DFT results

compound, symmetry, case, method, result
Cu₃O₃Sc, "P2/c, #13", NM calculation, DFT (r2SCAN), crystal density 5.54 g/cm³; cohesion energy 5.10 eV atom⁻¹
Ba₄Mo₂O₁₂Re, "R-3m, #166", -, r2SCAN+U, calculated smallest valence-to-conduction band separation at the same k-point 0.63 eV
zincblende MgTe, -, -, r2SCAN+rVV10, ΔE (rock salt − this phase) 36 meV per atom
AlBi₂O₅, "P1, #1", -, r2SCAN+rVV10, ΔEf -1.89 eV atom⁻¹
S, "C2, #5", -, rev-vdW-DF2, decomposition energy (negative if stable) 21 meV per atom
CaFeVO4, P21/c, -, r2SCAN+U, bulk modulus B 181 GPa
BCr₄, "Cmcm, #63", -, DFT (r2SCAN), highest magnetic moment on any atom 2.17 Bohr magnetons; volume magnetization μ0M 0.00 T; absolute DOS spin polarization at EF 0.00 %
(1 -1 2) AlCo₃NiSi₃ surface, "P1, #1", NM calculation, DFT (r2SCAN), E_surf 2.16 J/m²